First-principles data

## a-HfO2–crystalline Hf3Ta interface, with 7 interfacial O atoms per nm²
DFT (r2SCAN) results
remark: a learned potential made the glass
vacuum work function of the separated metal slab: 3.931 eV
work of adhesion W_ad for rigid separation: 2.834 J/m²

## tetragonal TiAlN2(001) [rock salt (100)]/hexagonal CuI(10-10) interface
r²SCAN+rVV10 results
remark: this method failed a lab check: work of separation
interfacial work of separation: 0.84 J/m²

## orthorhombic ScSi(010)/monoclinic ZnAs2(100) interface
r²SCAN+rVV10 results
d_min (film–substrate): 2.26 angstrom
interfacial dipole: -1.70 eV

## ZrC/N-terminated diamond(110) Schottky junction
r²SCAN with HSE06 band edges results
remark: this method failed its lab check
n-type Schottky barrier: 2.53 eV
p-type Schottky barrier: 2.77 eV

## tetragonal TiAl3(101)/InSe(0001) (P-6m2) interface
r²SCAN+rVV10 results
d_min (film–substrate): 2.39 angstrom
interfacial dipole: -0.71 eV

## a-Al0.8Hf0.2O1.6 deposited on single-layer WS2
dielectric-dependent PBE0 results
remark: a learned potential made the glass; this method failed its lab check
calculated electronic band gap of the insulating layer: 7.077 eV

## orthorhombic PtSi(101)/β-WP2(021) interface
r²SCAN+rVV10 results
interfacial work of separation: 1.92 J/m²
d_min (film–substrate): 2.28 angstrom
ΔΦ (PtSi relative to WP2): -0.35 eV

## tetragonal Ba2Nb5O9(001)/orthorhombic Sr2Ge(001) stack
r²SCAN+rVV10 with HSE06 band edges results
remark: this method failed a lab check: a barrier's change between two metals on one substrate
n-type Schottky barrier: 0.57 eV
p-type Schottky barrier: 0.22 eV

## cubic LiBr(110)/orthorhombic Sr3Sn2O7(100) heterojunction
r²SCAN+rVV10 with HSE06 band edges results
valence band discontinuity ΔE_v (positive if higher in LiBr): 0.47 eV
conduction band discontinuity ΔE_c (positive if higher in LiBr): 2.47 eV

## BaTiO3/PbHfO3 on BaTiO3(001)
a dielectric-dependent hybrid + SOC results
valence band discontinuity ΔE_v (positive if higher in BaTiO3): -0.462 eV
calculated E_g(BaTiO3): 3.187 eV
calculated E_g(PbHfO3): 3.055 eV

## K as an interstitial at the interface of SiO2 on 4H-SiC(0001), 1.74×10¹⁴ per cm²
DFT (r2SCAN) results
remark: energies inside the insulator are largely the cost of charging the slab; a lone dopant may differ; an idealized interface; this method failed its lab check
site energy of the impurity at an interstitial position inside 4H-SiC, measured from the main interface site: 11.89 eV
E_rel of the interface interstitial vs. the main interface site: 0.00 eV
energy of an interstitial in SiO2 away from the interface, relative to the main interface site: -1.81 eV

## a-AlGaO3 deposited on single-layer WS2
r²SCAN with hybrid band edges results
remark: a learned potential made the glass; this method failed its lab check
CBO (barrier for electrons): 0.627 eV
VBO (barrier for holes): 3.11 eV

## Ge/Zn0.6875Cd0.3125S interface grown on Ge(110)
HSE06 + SOC results
valence band discontinuity ΔE_v (positive if higher in Ge): 1.993 eV
calculated E_g(Ge): 0.716 eV
calculated E_g(Zn0.6875Cd0.3125S): 2.575 eV

## a-ZrO2–Al3Ru interface
r²SCAN with HSE06 band edges results
remark: a learned potential made the glass; doubtful
p-type Schottky barrier: 4.282 eV

## ZnSe0.75Te0.25/In0.5625Ga0.4375As0.375P0.625 on Ge(110)
HSE06 + SOC results
valence band discontinuity ΔE_v (positive if higher in ZnSe0.75Te0.25): -0.331 eV
calculated E_g(ZnSe0.75Te0.25): 1.953 eV
calculated E_g(In0.5625Ga0.4375As0.375P0.625): 1.382 eV

## double-layer SbAsO3
r²SCAN+rVV10 results
work of adhesion: 0.37 J/m²
in-plane interlayer spring constant per unit area (k_∥): 34.9 GPa/nm
interlayer gap d_gap (nucleus to nucleus): 2.397 angstrom

## crystalline Tl on amorphous Al2O3
r²SCAN with HSE06 band edges results
remark: a learned potential made the glass; doubtful
p-type Schottky barrier: 4.513 eV

## cubic HoTl(100)/cubic FeS2(100) stack
r²SCAN+rVV10 with HSE06 band edges results
remark: this method failed a lab check: a barrier's change between two metals on one substrate; 4f levels left out
n-type Schottky barrier: 0.53 eV
p-type Schottky barrier: 1.70 eV

## TiSb/4H-SiC(0001) Schottky junction
r²SCAN with HSE06 band edges results
remark: this method failed its lab check
n-type Schottky barrier: 1.01 eV
p-type Schottky barrier: 2.13 eV

## hexagonal Ru(10-10)/orthorhombic BeSiN2(010) stack
r²SCAN+rVV10 with HSE06 band edges results
remark: this method failed a lab check: a barrier's change between two metals on one substrate
n-type Schottky barrier: 3.72 eV
p-type Schottky barrier: 2.78 eV

## Ti5Si3/Si(111) Schottky junction, with Sc segregation
r²SCAN with HSE06 band edges results
remark: this method failed its lab check
n-type Schottky barrier: 0.29 eV
p-type Schottky barrier: 0.83 eV

## In(101)/La2O3(0001)
r²SCAN+rVV10 results
equilibrium interface separation d_eq: 2.52 angstrom

## WC-type MoP(10-10)/cubic C(100) interface
r²SCAN+rVV10 results
d_min (film–substrate): 1.79 angstrom
interfacial dipole: 0.03 eV

## ErPt2 on CdSe(0001)
r²SCAN with HSE06 band edges results
remark: this method failed its lab check; 4f levels left out
n-type Schottky barrier: -0.82 eV
p-type Schottky barrier: 2.24 eV

## a-B0.6Tm0.4O1.5 deposited on 4H-SiC
DFT (r2SCAN) results
remark: a learned potential made the glass
mass density of the insulator: 5.327 g cm⁻³
insulator ε_∞: 2.838

## interstitial H atom at the GeO2-on-Ge(001) interface, 1.55 × 10¹⁴ atoms per square centimeter
DFT (r2SCAN) results
remark: a nearly equal site gives another shift; energies inside the insulator are largely the cost of charging the slab; an idealized interface; this method failed its lab check
energy change on moving from the main interface site to an interstitial site in the bulk of germanium: 0.95 eV
E_rel of the interface interstitial vs. the main interface site: 0.00 eV
energy of an interstitial in GeO2 away from the interface, relative to the main interface site: 0.67 eV

## monoclinic SrAl4O7(100)/zircon-type NbBO4(110) interface
r²SCAN+rVV10 results
interfacial work of separation: 1.19 J/m²
d_min (film–substrate): 1.86 angstrom

## orthorhombic Co2Si(100)/cubic Si(111) interface
r²SCAN+rVV10 results
d_min (film–substrate): 2.24 angstrom

## cubic ScPd3(100)/tetragonal Cu2CdSnS4(001) stack
r²SCAN+rVV10 with HSE06 band edges results
remark: this method failed a lab check: a barrier's change between two metals on one substrate
n-type Schottky barrier: 0.33 eV
p-type Schottky barrier: 0.74 eV

## a-ZrO2–largely disordered Y3Ti interface, with 7 interfacial O atoms per nm²
DFT (r2SCAN) results
remark: a learned potential made the glass
vacuum work function of the separated metal slab: 3.101 eV

## cubic ZrMo2(111)/tetragonal Zr2Ni(110) interface
r²SCAN+rVV10 results
interfacial work of separation: 5.56 J/m²
d_min (film–substrate): 2.79 angstrom
ΔΦ (ZrMo2 relative to Zr2Ni): 1.34 eV

## Ag(111)/AlN(10−10)
r²SCAN+rVV10 results
remark: this method failed its lab check
interfacial work of separation: 1.51 J/m²
work of adhesion W_ad (at most 2γ_metal): 1.51 J/m²
wetting angle: 77 deg